| formula | symmetry | functional | remark | mixing enthalpy with respect to F-43m LiMgP and F-43m LiMgAs [meV atom⁻¹] |
|---|---|---|---|---|
| Li4Mg4As3P | P-43m | PBEsol+D3(BJ) | doubtful: it includes the strain energy of another functional's geometry | 2.299 |